Relaxed structures from a DFT study of an O vacancy near the interface of orthorhombic HfO2(100) on amorphous SiO2

They can include metastable forms and reference structures, such as a clean host or a free molecule. Learned potentials proposed many of the starting structures, and made any amorphous part.

A periodic cell (Hf100O347Si74, charge +1, net moment 1 μB), relaxed in HSE06:
521
Lattice="11.312 11.2991 0 -11.2096 11.2991 0 0 0 25.829" pbc="T T T"
O -1.608 7.976 0.015
O -0.091 10.232 0.039
O -1.558 19.283 0.012
O 2.883 6.025 0.138
O -4.505 12.385 0.137
O -0.036 21.528 0.054
O -6.314 7.635 0.214
O 4.952 7.662 0.206
O 6.78 12.385 0.155
O 2.932 17.308 0.171
O 0.355 6.781 0.319
O -4.012 8.837 0.259
O 7.249 8.861 0.26
O -1.943 13.215 0.295
O 9.34 13.216 0.3
O 0.394 18.072 0.327
O -8.8 10.913 0.39
O 2.451 10.931 0.382
O 4.928 15.442 0.419
O -6.327 15.467 0.423
Hf 2.457 13.146 0.936
Hf -2.134 15.427 0.945
Hf 1.137 16.258 0.943
Hf -2.162 4.115 0.959
Hf 1.107 4.987 0.962
Hf -7.716 9.256 1.036
Hf -8.806 13.132 0.974
Hf 3.553 9.307 1.069
Hf -0.009 8.585 1.191
Hf -4.438 10.687 1.235
Hf 0.041 19.875 1.201
Hf 4.629 5.905 1.264
Hf 6.811 10.691 1.26
Hf 4.684 17.161 1.288
Hf -3.055 7.378 1.403
Hf -0.782 11.917 1.423
Hf 10.476 11.91 1.441
Hf -5.325 14.109 1.353
Hf 5.943 14.092 1.355
Hf -3.013 18.691 1.399
O -2.497 10.708 1.739
O 8.762 10.718 1.76
O 4.277 12.911 1.783
O -0.346 15.013 1.846
O -0.363 3.705 1.857
O -4.697 6.192 1.883
O 1.857 8.448 1.888
O -6.999 12.963 1.889
O -4.653 17.503 1.879
O 1.91 19.751 1.902
O -5.933 10.096 2.412
O 5.311 10.065 2.394
O 0.993 12.407 2.445
O -3.549 14.64 2.415
O 7.733 14.625 2.425
O 2.069 14.712 2.422
O 0.941 1.095 2.463
O 2.041 3.376 2.488
O -2.39 5.588 2.582
O 3.193 5.595 2.617
O -7.102 7.91 2.635
O -1.372 7.914 2.558
O 4.155 7.888 2.63
O -2.354 16.899 2.571
O -1.326 19.21 2.558
O -0.269 10.204 2.67
O -4.717 12.315 2.687
O 6.515 12.32 2.723
O 3.29 16.886 2.673
O -0.212 21.494 2.686
O 0.726 6.139 2.938
O 0.781 17.439 2.947
O -3.78 8.646 2.979
O 7.477 8.655 2.981
O 3.014 10.692 3.022
O -5.921 15.319 3.031
O 5.352 15.304 3.026
O -1.485 1.635 3.119
O -8.229 10.759 3.058
O -1.444 12.934 3.102
Hf 0.268 2.829 3.619
Hf -4.218 5.093 3.64
Hf 2.412 7.335 3.601
Hf -6.542 11.766 3.586
Hf 4.639 11.817 3.594
Hf 0.318 14.148 3.602
Hf -4.173 16.408 3.64
Hf 2.477 18.606 3.613
Hf -2.022 9.667 3.708
Hf 9.24 9.662 3.715
Hf 3.427 4.137 3.968
Hf -0.984 6.286 4.018
Hf -5.612 8.539 3.962
Hf 5.632 8.566 3.953
Hf -9.993 10.845 3.987
Hf 1.257 10.851 3.973
Hf -3.279 13.118 3.999
Hf 7.969 13.108 4.017
Hf 3.475 15.363 4.011
Hf -0.94 17.578 4.011
O -0.896 4.234 4.547
O -5.443 6.502 4.482
O 5.793 6.505 4.472
O 1.243 8.765 4.497
O -3.207 11.07 4.518
O 8.076 11.064 4.536
O 3.536 13.27 4.458
O -0.91 15.525 4.517
O 1.331 20.073 4.521
O 0.51 1.284 5.047
O -1.725 8.078 5.044
O -6.202 10.291 5.012
O 5.044 10.322 5.011
O 0.555 12.595 5.013
O -3.941 14.854 5.042
O -1.677 19.374 5.046
O 2.725 5.809 5.082
O 7.334 14.859 5.052
O 2.792 17.107 5.113
O 1.806 3.45 5.208
O -2.808 5.8 5.199
O -7.326 8.044 5.24
O 3.917 8.055 5.229
O -0.596 10.347 5.241
O -5.134 12.598 5.243
O 1.723 14.842 5.204
O -2.778 17.107 5.195
O 6.208 12.598 5.304
O -0.532 21.636 5.26
O 0.185 6.518 5.725
O -4.323 8.799 5.677
O 6.919 8.795 5.671
O -8.742 11.105 5.694
O 2.451 11.053 5.712
O -2.101 13.319 5.748
O -6.564 15.545 5.685
O 4.71 15.551 5.714
O 0.229 17.819 5.718
O 9.177 13.326 5.754
Hf -2.193 4.07 6.289
Hf 4.548 6.327 6.259
Hf 0.067 8.607 6.254
Hf -4.442 10.859 6.256
Hf 6.812 10.853 6.265
Hf 2.342 13.097 6.262
Hf -2.146 15.372 6.279
Hf 4.605 17.615 6.27
Hf 0.118 19.896 6.263
Hf -8.981 13.065 6.372
Hf 1.349 5.1 6.644
Hf -3.174 7.396 6.584
Hf -7.624 9.635 6.598
Hf 3.626 9.643 6.599
Hf -0.896 11.932 6.598
Hf 10.334 11.916 6.612
Hf -5.387 14.179 6.631
Hf 1.406 16.414 6.646
Hf -3.132 18.698 6.582
Hf 5.881 14.166 6.655
O -4.859 6.205 7.105
O 1.906 8.525 7.123
O -7.11 13.047 7.128
O -4.822 17.5 7.094
O 1.961 19.847 7.137
O -0.352 3.934 7.157
O -2.631 10.786 7.152
O 8.625 10.783 7.167
O 4.158 13.038 7.179
O -0.318 15.261 7.156
O 0.792 1.116 7.613
O -1.399 7.93 7.626
O -5.877 10.206 7.624
O 5.384 10.199 7.634
O 0.875 12.436 7.577
O -1.356 19.226 7.626
O 3.129 5.63 7.655
O -3.612 14.729 7.693
O 7.656 14.726 7.703
O 3.192 16.943 7.677
O -2.508 5.658 7.814
O -7.003 7.947 7.835
O 4.254 7.936 7.826
O -0.273 10.178 7.792
O -2.473 16.963 7.809
O -0.228 21.466 7.814
O 1.963 3.361 7.935
O -4.722 12.459 7.904
O 6.54 12.453 7.943
O 2.03 14.68 7.904
O 0.763 6.22 8.324
O -3.764 8.523 8.32
O 7.491 8.52 8.319
O -8.21 10.811 8.339
O 0.815 17.545 8.331
O -1.537 1.741 8.419
O 3.062 10.775 8.357
O -1.477 13.04 8.404
O -5.986 15.233 8.395
O 5.287 15.24 8.412
Hf -4.341 5.193 8.892
Hf 2.488 7.395 8.852
Hf -2.077 9.7 8.854
Hf 9.178 9.69 8.87
Hf -6.489 11.938 8.921
Hf 4.766 11.933 8.934
Hf 0.231 14.168 8.922
Hf -4.295 16.492 8.885
Hf 2.548 18.695 8.862
Hf 0.159 2.871 8.957
Hf 1.213 10.78 9.13
Hf -1.093 6.4 9.171
Hf -10.048 10.762 9.156
Hf -1.045 17.687 9.164
Hf 3.41 4.015 9.338
Hf -5.581 8.663 9.273
Hf 5.671 8.665 9.273
Hf -3.318 13.215 9.318
Hf 7.938 13.21 9.338
Hf 3.462 15.314 9.333
O 1.195 8.723 9.632
O -5.588 6.571 9.669
O 5.666 6.569 9.664
O 1.257 20.022 9.652
O -0.991 4.333 9.817
O -0.942 15.625 9.803
O -3.039 11.214 9.92
O 8.231 11.212 9.94
O -7.704 13.244 9.955
O 3.561 13.246 9.966
O 0.617 1.209 10.1
O 0.672 12.516 10.084
O 2.715 5.808 10.227
O -1.706 8.138 10.211
O -6.122 10.436 10.204
O 5.135 10.428 10.226
O 2.769 17.109 10.234
O -1.652 19.426 10.214
O -0.604 10.341 10.326
O -0.552 21.628 10.345
O -2.883 5.949 10.371
O -3.944 14.998 10.377
O 7.321 14.997 10.389
O -2.838 17.245 10.366
O -7.392 8.164 10.505
O 3.861 8.163 10.497
O 1.592 3.523 10.611
O 6.202 12.746 10.592
O -5.063 12.751 10.569
O 1.645 14.825 10.592
O -4.299 8.919 10.94
O 6.97 8.916 10.933
O 0 6.541 10.995
O -6.582 15.586 11.026
O 4.681 15.586 11.031
O 0.045 17.831 10.996
O -2.151 2.198 11.131
O -9.004 10.808 11.099
O 2.242 10.809 11.09
O -2.112 13.495 11.117
Hf 4.434 6.382 11.411
Hf 0.119 8.636 11.414
Hf 4.491 17.675 11.416
Hf 0.166 19.92 11.425
Hf -2.262 4.258 11.48
Hf -9.05 12.845 11.493
Hf 2.209 12.844 11.486
Hf -2.209 15.555 11.466
Hf -4.561 10.927 11.627
Hf 6.703 10.92 11.641
Hf -1.264 11.709 11.648
Hf 9.999 11.704 11.663
Hf 1.222 5.251 11.839
Hf -3.063 7.535 11.819
Hf 1.28 16.548 11.831
Hf -3.013 18.828 11.818
O -4.905 6.336 12.134
Hf -5.324 14.34 12.079
Hf 5.936 14.335 12.087
O -4.858 17.636 12.128
O 1.812 8.209 12.267
Hf -7.928 9.457 12.292
Hf 3.332 9.472 12.284
O 1.862 19.496 12.274
O -0.452 3.974 12.5
O -2.833 11.044 12.543
O -0.399 15.273 12.48
O 0.285 1.476 12.597
O 8.432 11.043 12.56
O 0.329 12.775 12.585
O 3.002 5.789 12.802
O 3.059 17.081 12.805
O -1.396 8.156 12.855
O -0.309 10.284 12.899
O -7.749 12.303 12.93
O 3.513 12.285 12.92
O -1.35 19.455 12.864
O -0.25 21.579 12.911
O -2.507 5.786 12.955
O 5.165 10.348 13.044
O -6.102 10.357 13.035
O -2.457 17.081 12.95
O -6.66 7.715 13.134
O 4.597 7.716 13.128
O -5.135 12.557 13.079
O 6.126 12.554 13.093
O 1.89 3.272 13.245
O 1.943 14.563 13.228
O -3.759 15.087 13.187
O 7.504 15.088 13.194
Si 0.28 2.863 13.403
Si 0.329 14.164 13.386
Si -5.181 7.2 13.547
Si 6.076 7.2 13.541
O -3.993 8.24 13.519
O 7.265 8.24 13.516
O -6.678 14.708 13.552
O 4.578 14.697 13.554
Si -6.431 11.809 13.743
Si 4.829 11.801 13.745
O 0.853 17.121 13.749
O 0.802 5.831 13.755
Si -0.952 9.254 13.99
Si -0.896 20.549 13.999
Si -3.464 5.137 14.118
Si -3.416 16.435 14.113
O -8.544 9.833 14.156
O 2.715 9.842 14.151
Si 2.28 6.108 14.296
Si 2.33 17.394 14.295
Si 3.163 3.498 14.36
Si 3.206 14.785 14.356
O -4.802 5.982 14.589
O -4.755 17.28 14.581
O 0.32 8.703 14.8
O -0.216 13.981 14.842
O 0.374 19.988 14.805
O -0.269 2.663 14.857
O 2.896 4.875 15.148
O -2.082 9.591 15.094
O 9.192 9.597 15.109
O 2.935 16.158 15.148
O 2.547 7.423 15.164
Si 1.889 8.907 15.156
O 2.602 18.708 15.164
Si 1.944 20.192 15.158
O -2.575 4.977 15.449
O -6.451 11.974 15.368
O 4.802 11.962 15.37
O -8.358 13.637 15.448
O 2.891 13.62 15.436
O -2.535 16.278 15.45
O 0.428 11.598 15.947
O -10.823 11.588 15.98
Si -0.241 1.752 16.189
Si -0.182 13.066 16.171
Si -7.115 13.12 16.339
Si 4.133 13.11 16.332
O -1.773 7.347 16.41
O -1.724 18.645 16.414
O -6.174 14.447 16.503
O 5.067 14.444 16.489
Si -2.074 8.934 16.591
O 9.52 12.847 16.589
O -1.732 12.87 16.573
Si -2.008 20.234 16.603
Si -1.876 5.764 16.692
O 1.807 9.518 16.672
Si -1.829 17.062 16.691
O 1.874 20.797 16.675
O -0.484 5.011 17.035
O -0.434 16.31 17.02
Si 0.572 10.461 17.117
Si 0.648 21.742 17.139
O 0.539 2.621 17.303
O 0.606 13.934 17.281
O -3.743 14.375 17.282
O 7.504 14.376 17.254
O -3.496 9.138 17.392
O 7.78 9.151 17.398
O -0.835 9.661 17.359
O -0.761 20.945 17.378
Si -5.199 14.885 17.714
Si 6.049 14.887 17.694
O -7.537 12.689 17.848
O 3.716 12.678 17.842
Si -2.546 13.469 17.826
Si 8.691 13.47 17.823
Si -0.228 3.804 18.099
O -2.667 5.569 18.068
Si -0.162 15.11 18.086
O -5.143 16.459 18.114
O 6.109 16.46 18.095
O -2.609 16.863 18.074
O -10.309 11.25 18.499
O 0.885 11.299 18.469
O -1.589 3.101 18.664
O -3.17 12.248 18.66
O 8.039 12.272 18.672
O -1.51 14.395 18.668
Si -4.209 8.902 18.857
Si 7.072 8.911 18.864
Si -3.964 5.803 18.959
O -5.673 14.06 19.017
O 5.576 14.067 18.999
Si -3.901 17.106 18.97
O -5.821 9.053 19.149
O 5.461 9.069 19.154
O 0.652 4.3 19.331
O -3.987 7.369 19.259
O 7.29 7.376 19.258
Si -6.969 13.151 19.315
Si 4.283 13.155 19.303
O 0.717 15.626 19.309
O 1.284 6.863 19.662
O 1.302 18.201 19.671
O -3.49 9.927 19.878
O 7.805 9.93 19.883
Si 0.333 10.911 19.935
Si 8.476 11.391 19.946
O 0.558 9.333 20.012
O 10.057 11.295 19.983
Si -2.788 11.372 19.954
Si 0.389 22.235 19.958
O -1.215 11.22 20.06
O -6.505 11.845 20.117
O 4.76 11.862 20.119
O 0.563 20.658 20.128
O 3.318 13.966 20.341
Si 1.208 16.731 20.342
O -3.827 5.052 20.375
Si 1.149 5.408 20.358
O -8.197 8.725 20.378
O 3.083 8.697 20.378
O -7.92 13.956 20.371
O -3.765 16.364 20.391
Si 1.549 8.204 20.53
Si -6.591 8.781 20.571
Si 4.686 8.786 20.571
Si 1.587 19.522 20.565
O 2.605 5.071 20.933
O 2.683 16.406 20.879
O 1.059 11.721 21.109
O -10.23 11.773 21.138
O -3.239 12.189 21.246
O 5.119 15.631 21.194
O -6.144 15.664 21.195
O -6.095 7.43 21.318
O 5.205 7.443 21.315
O 8.048 12.173 21.267
Si 3.563 3.892 21.419
Si 3.6 15.2 21.387
O 0.164 5.516 21.643
O 0.24 16.8 21.645
O -6.208 9.909 21.674
O 5.046 9.92 21.674
Si -6.526 11.478 21.695
Si 4.738 11.491 21.695
Si -4.639 15.923 21.67
Si 6.623 15.907 21.659
O 1.055 7.934 22.055
O 1.155 19.203 22.097
O -3.998 14.566 22.239
O 7.282 14.56 22.232
O -7.947 11.737 22.359
O 3.319 11.763 22.356
Si -3.979 12.973 22.404
Si 7.296 12.968 22.41
Si 1.743 11.956 22.533
O -5.467 12.364 22.531
O 5.806 12.365 22.531
Si -9.515 11.967 22.554
O -4.77 5.765 22.794
Si 0.445 6.621 22.798
O -4.714 17.075 22.81
Si 0.512 17.893 22.813
Si -5.805 7.011 22.855
Si 5.471 7.032 22.858
O 3.389 3.653 23.023
O 3.384 14.969 22.983
O 1.42 13.424 23.135
O 1.411 2.131 23.184
O 4.09 6.713 23.617
O 1.245 10.877 23.648
O 4.138 17.973 23.631
O -0.905 6.76 23.667
O -5.092 8.205 23.715
O 6.182 8.23 23.715
O -10.018 10.883 23.663
O -0.847 18.058 23.664
O 1.615 6.229 23.826
O -3.124 12.717 23.761
O 8.147 12.719 23.77
O 1.662 17.477 23.856
Si 2.541 2.844 24.144
Si 2.543 14.146 24.096
Si 2.824 6.969 24.623
Si 2.876 18.223 24.638
O 3.355 13.049 24.937
O -7.86 13.048 24.995
O 2.662 8.49 25.142
O 2.71 19.754 25.139
Si -5.38 8.663 25.215
Si 5.881 8.695 25.211
Si -10.107 11.069 25.245
Si 1.151 11.072 25.229
Si -1.102 6.434 25.254
Si -3.307 13.23 25.25
Si 7.97 13.231 25.261
Si -1.061 17.74 25.25
O 1.897 3.569 25.514
O -0.602 4.793 25.522
O 1.914 14.876 25.465
O -0.577 16.092 25.506
O -6.052 10.084 25.612
O 5.209 10.114 25.611
O -3.796 14.726 25.617
O 7.482 14.726 25.629
O 0.601 1.232 25.776
O -2.642 5.883 25.812
O 0.637 12.535 25.752
O -2.607 17.198 25.802
